Crystal  Space group  Case  Theory  Remark  Result
tailed-C7 adsorbed on Rh(111)  -  tailed-C7: a ring of six bare carbon atoms with a seventh on it  rev-vdW-DF2  -  net adsorbate charge (Bader partitioning of the electron density) -1.15 e; work function change upon adsorption at one adsorbate per 1.01 nm² -0.04 eV; maximum harmonic vibrational wavenumber of the adsorbate 1251 cm^-1
AlN  P6₃mc, #186  wurtzite-type, uniaxial deformation normal to (0001) without Poisson relaxation  r2SCAN  -  true tensile stress at 1.2% strain 4.63 GPa; true tensile stress at 3% strain 11.5 GPa; true tensile stress at 6% strain 22.3 GPa; true tensile stress at 9% strain 31.5 GPa; true tensile stress at 12% strain 38.3 GPa; true tensile stress at 15% strain 41.2 GPa
amorphous oxide with a metal composition of In:Ga:Zn = 2:1:1  -  In atom (bonded to 5 O; 3.57 Å from the defect) at an O vacancy (charge 0; the missing O was bonded to 3 In and 1 Ga; nearest metals In at 1.8 Å, Ga at 1.9 Å, In at 2.6 Å, In at 3.4 Å and In at 3.6 Å)  r2SCAN  not checked against measurements; a learned potential made the glass; with the core hole its sign may differ  initial-state In 1s core-level binding energy shift relative to the In average in the defect-free film -0.67 eV; In 1s BE shift (initial state only, same atom, defective minus pristine) -0.02 eV
gas-phase dissociative ionization e⁻ + InMePh → InMe + Ph⁺ + 2 e⁻  -  -  r2SCAN-D4//ωB97X-D3(BJ)  not checked against measurements  thermodynamic energy threshold E_thr at 0 K 9.72 eV
hydrogenated amorphous silicon nitride (SiN:H) with 20% H (modelled as Si44N62H26)  -  one CO2 molecule, at one cell's lowest site, centred 1.74 Å from the nearest atom of the undisturbed glass, closest contact O to H 1.97 Å, at rest  r2SCAN+rVV10  the glass is a bond-switching model; for the intact gas, which may also react with the glass  highest harmonic vibrational wavenumber of the guest in the rigid glass 2410 cm^-1; ω_harm of the guest (2nd highest mode, fixed host) 1360 cm^-1; 3rd highest harmonic vibrational wavenumber of the guest in the rigid glass 590 cm^-1; 4th highest harmonic frequency of the guest (host atoms fixed) 570 cm^-1; 5th highest harmonic frequency of the guest (host atoms fixed) 240 cm^-1; 6th highest harmonic frequency of the guest (host atoms fixed) 180 cm^-1
gaseous WFCl2⁻  -  quintet, anion of: dichlorofluorotungsten  B2GP-PLYP-D3(BJ)//ωB97X-D3(BJ)  the singlet is spin-contaminated, so the true gap may differ much; a ground state's spin is unsure  electronic energy of the singlet state with respect to the quintet state 0.41 eV
gas-phase ion-pair dissociation e⁻ + W(O)H → WO⁺ + H⁻ + e⁻  -  -  ωB97M-V//ωB97X-D3(BJ)  not checked against measurements  thermodynamic energy threshold E_thr at 0 K 9.98 eV
monoclinic ZrO₂  -  Fᵢ-Ge_Zr associate, net charge -1, at the O lattice position having 3 Zr atoms 2.05 to 2.16 Å away  r2SCAN  such values missed their lab check  ΔEB(O 1s) w.r.t. perfect bulk (initial-state approx., 1 atom, 3.2 Å from defect center) -0.37 eV; ΔEB(O 1s) w.r.t. perfect bulk (initial-state approx., 1 atom, 3.3 Å from defect center) -0.22 eV; ΔEB(O 1s) w.r.t. perfect bulk (initial-state approx., 1 atom, 3.5 Å from defect center) -0.35 eV; ΔEB(O 1s) w.r.t. perfect bulk (initial-state approx., 1 atom, 3.7 Å from defect center) 0.49 eV; ΔEB(O 1s) w.r.t. perfect bulk (initial-state approx., 1 atom, 3.8 Å from defect center) -0.35 eV
decomposition of adsorbed SiH(CH₃)₃ to adsorbed SiH(CH₃)₂ and adsorbed CH₃ on the Ir(111) surface  -  -  harmonic transition-state theory on optB88-vdW//rev-vdW-DF2  the same calculation in rev-vdW-DF2 missed its lab check on barriers; it probably has a faster way to split  log10 of the forward rate coefficient in s⁻¹ at 200 °C 0.2; log10 of the forward rate coefficient in s⁻¹ at 300 °C 2.1; log10 of the forward rate coefficient in s⁻¹ at 400 °C 3.4; lg(k_rev/s⁻¹) at 300 °C, site-normalised, unit coverages -4.1; log10 of the reaction probability per gas-surface collision at 300 °C -8.2
TiSi₂  Fddd, #70  free-standing (010) nanofilm (thickness 0.41 nm), a < b < c, 6 atomic layers thick, both surfaces Si-terminated, cut 0.72 Å above the next Ti plane  r2SCAN  this method missed its lab check on elements' work functions; partly reconstructed from the ideal cut  electron work function 4.41 eV
gas-phase reaction SnCl4(PMe3) → SnCl4 + PMe3  -  -  a collision-limit estimate on r2SCAN-D4//PBE0-D3(BJ)  not checked against measurements  log10 of the upper limit to the high-pressure-limit rate constant (s⁻¹) at 200 °C 8.0; log10 of the upper limit to the high-pressure-limit rate constant (s⁻¹) at 300 °C 9.8; log10 of the upper limit to the high-pressure-limit rate constant (s⁻¹) at 400 °C 11.0
amorphous In-Ga oxide (In:Ga = 1:1)  -  O atom (neighbours Ga at 1.86 Å (which has 5 O), In at 2.08 Å (5 O), In at 2.13 Å (6 O), In at 2.48 Å (6 O); 2.78 Å from the defect) at an O vacancy holding two H (charge 0; as two H on metals; the missing O was bonded to 1 In and 2 Ga; nearest metals Ga at 1.8 Å, In at 2.1 Å, Ga at 2.9 Å, Ga at 3.0 Å and Ga at 3.3 Å)  HSE06 on r2SCAN geometries  such values missed their lab check; a learned potential made the glass; includes a lasting rearrangement of the glass  nuclear quadrupole coupling constant C_Q of ¹⁷O 3.11 MHz; EFG asymmetry parameter η 0.46
amorphous In-Zn oxide (In:Zn = 1:1)  -  H atom (neighbours In at 1.90 Å (which has 5 O), In at 2.04 Å (4 O), In at 2.27 Å (5 O); nearest O at 2.54 and 2.72 Å) at an O vacancy holding two H (charge 0; as two H on metals; the missing O was bonded to 4 In; nearest metals In at 2.1 Å, In at 2.1 Å, In at 2.3 Å, In at 2.5 Å and In at 3.5 Å)  r2SCAN  such values missed their lab check, which had only other elements; a learned potential made the glass; includes a lasting rearrangement of the glass  ²H quadrupole coupling constant C_Q 0.048 MHz; EFG asymmetry parameter η 0.49
second transition state (TS2) in the mechanism by which H₃PO₄ cleaves the Si–O bond of Si(OH)₃-OSiF₃ (a cluster representing SiO₂) in water  -  3 further explicit waters, etchant at 1 mol/L, associative path; at this point: Si-O breaks and H transfer  B3LYP-D4/C-PCM  -  silicon–oxygen separation along the bond to the leaving group 2.271 Å; imaginary frequency magnitude 160 cm^-1
diamond cubic Si  Fd-3m  interstitial Sc, charge +1, spin 1, about C3v symmetry, nucleus: Si with 4 Si at 2.35 to 2.36 Å, 5.97 Å from the atom with the most spin, mean of 3 alike  PBEsol on HSE06 geometries  the ground state is unsure; the isotropic part lacks core polarization  ²⁹Si Fermi contact term -10.5 MHz; anisotropic part b of the silicon-29 hyperfine interaction (where A∥ = a + 2b) -0.18 MHz
Ti(NMe2)4 adsorbed on bare bixbyite Y2O3(111)  -  molecular adsorbate, areal density 0.52 nm⁻²  rev-vdW-DF2//r2SCAN+rVV10  not checked against measurements  adsorption energy (negative if bound) -2.23 eV